Computed values

Task: estimate the r²SCAN result for the Al–S complex (Al_Hf–S_O) in m-hafnium(IV) oxide (charge +3, on the O site with 3 Hf at 2.04 to 2.14 Å, atom: Hf with 6 O at 2.02 to 2.23 Å and 1 S at 2.68 Å, 2.3 Å from the defect).
Answer: ground-state partial charge on hafnium from Bader analysis 2.58 e and Bader charge difference Δq of Hf (defective minus pristine crystal) -0.07 e